When the reaction O-H* + Mo(NMe2)4 → O-Mo(NMe2)3* + HNMe2 (Mo(NMe2)4 = tetrakis(dimethylamido)molybdenum) at a full inhibitor layer of (dimethylamino)trimethylsilane (bound by SiMe3(NMe2) + H* → SiC3H9* + C2H7N; 2.7 per nm²) on a-Al₂O₃ with a surface OH coverage of 7.2 per nm² (1.11 nm² surface unit cell, gas-phase pressure of 10 Pa) is calculated with transition-state theory on rev-vdW-DF2//r2SCAN+rVV10 (remark: not checked against measurements; one patch of a glass that a learned potential made; the slab has a lower form; with estimated vibrations), the log10 of the rate constant of the reaction from the adsorbed state in s⁻¹ (250 °C) is -15.8.

When the aqueous cleavage of the Si-O bond of SiF2-O in the ring SiF2O(SiH2O)4 (a cluster model of SiO2) by H3PO4 (microsolvated by 3 extra waters, 1 mol/L etchant, associative route) is calculated with PBE0-D3(BJ)/SMD//B3LYP-D4 (remark: this method missed its lab check), the Gibbs energy barrier at 25 °C (largest rise from the reactants or any minimum reached first) is 49.8 kJ/mol and the log10 of the Eyring rate per bond in s⁻¹ (25 °C, 1 mol/L of etchant) is 4.1.

We ran r2SCAN+rVV10 on GaEt3 adsorbed on α-cristobalite SiO2(101) with 4.9 Si-CH3 per nm² (adsorbed as the whole molecule, 0.61 per square nanometre) and found that its deformation energy of the surface is 0.02 eV, its deformation energy of the adsorbate is 0.02 eV, its interaction energy of the deformed adsorbate and surface is -0.61 eV and its nonlocal dispersion term of the adsorption energy is -0.38 eV.

We ran r²SCAN on rocksalt Al₀.₆₇Sc₀.₃₃N co-doped with 4.17% Mg on the cation sublattice and 4.17% O on the anion sublattice (zero external stress, random alloy modelled by one Al₃₀Sc₁₆Mg₂N₄₆O₂ SQS) (remark: the same calculation in HSE06 missed its lab check) and found that its theoretical band gap (counting any defect levels) is 1.9 eV.

We ran RPBE//r2SCAN+rVV10 on the reaction SiH2(g) + CH3* → CH2(SiH3)* (insertion in a surface bond) at a surface C atom on otherwise H-covered 4H-SiC(000-1) (a neighbouring C bears H, 0.98 nm² cell) (remark: not checked against measurements; a structure isn't fully relaxed) and found that its adsorption energy before reaction (negative if bound) is -0.16 eV and its reaction energy (from the separated reactants to the product) is -1.81 eV.

We ran r2SCAN with semicore states on an O atom (bonded to 1 In and 2 Ga at 1.82 to 2.29 Å) in underdense amorphous InGaZnO₄ of density 5.24 g/cm³ (quenched structure 3, no defects) (remark: such values missed their lab check; a learned potential made the glass) and found that its quadrupole coupling C_Q of ¹⁷O is 4.72 MHz.

We ran r2SCAN+rVV10//rev-vdW-DF2 on cyclo[CH₂CH₂CHCHCH] on the Si termination of tetragonal MoSi₂(112) (remark: the same calculation in rev-vdW-DF2 missed its lab check; the surface itself rearranges) and found that its formation energy (against CH4(g) and H2(g)) is 4.44 eV.

We ran r²SCAN on tin substituting for gallium together with added hydrogen near the amorphous Al₂O₃/amorphous InGa₃Zn₂O₈ interface (at a depth of 0.7 Å in amorphous InGa₃Zn₂O₈ from interface 1) (remark: one site in one model; not checked against measurements) and found that its binding energy (positive if bound) relative to interstitial H 5.5 Å into the amorphous InGa3Zn2O8 (Fermi level at the CBM of amorphous InGa3Zn2O8) is -0.10 eV.

When the AlF(OH)⁺ + OH dissociation channel of isolated AlF(OH)₂⁺ is calculated with ωB97M-V//ωB97X-D3(BJ) (remark: not checked against measurements), the dissociation energy at 0 K is 1.95 eV.

We ran one-shot HSE06 on r2SCAN+rVV10 orbitals and geometries on a free-standing α-PbO₂-type (Pbcn) GeO₂(100) slab with 4 cation layers (Miller indices referred to a 4.3 × 5.3 × 4.8 Å cell, clean surface) (remark: this method missed its lab check; the k-mesh can miss a band edge) and found that its ionisation energy (from the bulk band edge, mean of both faces) is 10.07 eV.

We ran r2SCAN ΔSCF on r2SCAN+rVV10 geometries on an F atom (no bond to the surface; accepting 3 H bonds from N) of reacted ClF3 (split into ClF2 (with no bond to the surface) and F (on N)) on Si₃N₄(0001) (β phase, NH₂: 6.0 nm⁻², NH: 6.0 nm⁻²) (areal coverage of 0.67 per square nanometer) (remark: its lab check passed, but had no case like this; other products may be lower) and found that its core-level F 1s binding energy (from the vacuum level of the adsorbate-free surface, calibrated to one measured line) is 687.52 eV.

When ion-pair production in the gas phase (e + CHCl₂I → CCl₂I⁺ + H⁻ + e) is calculated with CCSD(T)//ωB97X-D3(BJ) (remark: not checked against measurements), the thermochemical threshold energy at 0 K is 11.01 eV.

We ran DD-r2SCAN on a S substitutional on O (S_O) in monoclinic hafnium oxide (oxygen site having 3 hafnium neighbours, mean distance 2.08 Å, excess of spin-up over spin-down worth 0 μB at charge +8 and 1 μB at charge +7) (remark: it has rearranged away from the named sites; the same atoms are lower as another defect; one charge is never the lowest (negative U); an unsure charge correction) and found that its mass-weighted displacement ΔQ between the charge states (+8/+7) is 5.86 amu^½ Å and its largest displacement of an atom between the charge states (+8/+7) is 0.68 Å.

We ran transition-state theory with Eckart tunneling on PW6B95-D3(BJ)//ωB97X-D3(BJ) on the gas-phase reaction Si(CH3)3(NHSi(CH3)3) + SiH(NH2)3 → SiH(CH3)3 + Si(CH3)3(NHSi(NH2)3) (second reactant: a molecular model of a hydride on nitride; surface modeled: silicon nitride) (remark: not checked against measurements) and found that its log10 of the rate constant in cm³ molecule⁻¹ s⁻¹ (100 °C, high-pressure limit) is -35.4, its log10 of the rate constant in cm³ molecule⁻¹ s⁻¹ (200 °C, high-pressure limit) is -31.6, its log10 of the rate constant in cm³ molecule⁻¹ s⁻¹ (300 °C, high-pressure limit) is -29.2 and its log10 of the rate constant in cm³ molecule⁻¹ s⁻¹ (400 °C, high-pressure limit) is -27.4.

When the reaction Al(N(CH3)2)3Br* → Al(N(CH3)2)2Br* + N(CH3)2* on Al-terminated Al3Ta(110) is calculated with r2SCAN+rVV10//rev-vdW-DF2 (remark: the same calculation in rev-vdW-DF2 missed its lab check; the barrier may be too low, as DFT didn't follow the whole path), the activation barrier from the adsorbed reactant is 0.30 eV.

We ran r²SCAN on a Ga atom (bonded to 4 O; 3.74 Å from the defect) at interstitial H (charge +1; as a hydroxyl; nearest metals Zn at 2.3 Å, In at 2.6 Å, Ga at 2.7 Å, In at 2.7 Å and In at 2.9 Å) in non-crystalline In–Ga–Zn oxide with [In]:[Ga]:[Zn] = 4:1:1 (remark: such values missed their lab check; a learned potential made the glass; includes a lasting rearrangement of the glass) and found that its quadrupole coupling C_Q of ⁷¹Ga is -12.8 MHz and its field-gradient asymmetry η is 0.63.

When the reaction O(surface) + Cl2(g) → 2 Cl(surface) + 1/2 O2(g) on initially bare bixbyite In2O3(111), after replacing 6.8 O per nm² by 2 Cl each (1.78 nm² cell) is calculated with HSE06//r2SCAN+rVV10 (remark: not checked against measurements; a rebuilt layer, which a real surface needn't reach), the mean reaction energy (from zero up to this coverage) is -0.81 eV.

When the gas-phase dissociation C2F5COF⁺ → CF2CFO⁺ + CF3 (parent molecule: pentafluoropropionyl fluoride) is calculated with ωB97M-V//ωB97X-D3(BJ) (remark: not checked against measurements), the dissociation energy at 0 K is 1.11 eV.

We ran r2SCAN+rVV10 on polar orthorhombic (Pca21) HfO2 with Ce on 6.25% of the cation sites, with the dopants filling adjacent cation planes in turn, normal to the polar phase's b axis (stress-free, Hf30Ce2O64 cell, lowest unconstrained path found for polarization reversal in 32 formula units) and found that its volume per cation site (at the transition state) is 33.40 Å³ and its theoretical band gap (at the transition state) is 2.5 eV.

When CH₂CHC adsorbed on the Al/Sc termination of Al₃Sc(111) is calculated with rev-vdW-DF2, the shortest bond from adsorbate C to surface Al is 1.98 Å, the shortest bond from adsorbate C to surface Sc is 2.29 Å, the longest C-C bond length within the adsorbate is 1.47 Å and the longest C-H bond length within the adsorbate is 1.11 Å.

We ran PBE0-D4//rev-vdW-DF2 on solid Ir(C6H10)(C5H5) (C6H10 has SMILES C=C(C)C(=C)C) (hypothetical P21/c molecular crystal with 4 formula units in the primitive cell, packing taken from the Co analog) (remark: the same calculation in rev-vdW-DF2 missed its lab check on differences between like compounds; melting and decomposition are ignored; this method overstates metal-organics' vapor pressures, on average over tenfold) and found that its log10 of the vapor pressure in Pa (25 °C) is 1.2, its log10 of the vapor pressure in Pa (75 °C) is 3.2, its log10 of the vapor pressure in Pa (125 °C) is 4.7 and its sublimation temperature at a vapor pressure of 1 Torr is 319 K.

We ran rev-vdW-DF2 on CH₂CHCHCH₂O(a) → CH₂CHCHCHO(a) + H(a) on the Rh(211) facet (remark: not checked against measurements) and found that its reaction energy (each species adsorbed separately) is -0.78 eV.

We ran rev-vdW-DF2 on the reaction acac* → CH3CCHC(CH3)O* + O* on Si-terminated CoSi2(111) (acac: acetylacetonate) (remark: not checked against measurements) and found that its reaction energy (each species adsorbed separately) is -0.12 eV.

When HF adsorbed on Si(100)-(2×1), with one OH and one H on each dimer, and every OH on the same side of the row (coverage 0.85 per nm², intact) is calculated with r2SCAN+rVV10, the deformation energy of the surface is 0.05 eV, the deformation energy of the adsorbate is 0.06 eV, the interaction energy of the deformed adsorbate and surface is -0.84 eV, the nonlocal dispersion term of the adsorption energy is -0.06 eV, the zero-point energy change on adsorption is 0.08 eV and the highest harmonic wavenumber of the adsorbate is 3082 cm-1.